DFT results

## wolframite indium tantalate
HSE06, on the structure from r2SCAN results
HSE06 electronic dielectric constant: 4.25